When trigonal ordered Cd₀.₇₅Hg₀.₂₅Se₀.₅Te₀.₅ in P3m1, #156 is calculated with DFT-PBEsol, the formation energy is -0.39 eV per atom.
We ran HISS on rhombohedral ordered In₀.₈Ga₀.₂As₀.₄Sb₀.₆ in R3m, #160 and found that its calculated band gap is 0.25 eV.
When rhombohedral LuInSe₂ in R3m, #160 is calculated with DFT-PBEsol, the elastic constant C33 is 91.40 GPa, the elastic constant C44 is 22.50 GPa, the Poisson's ratio (Hill average) is 0.268, the longitudinal speed of sound in a polycrystal is 3.254 km/s, the transverse speed of sound in a polycrystal is 1.833 km/s and the elastic Debye temperature is 204.2 K.
When tetragonal Zr₂GaSb₃ in P-4m2, #115 is calculated with SCAN, the formation energy is -0.66 eV per atom.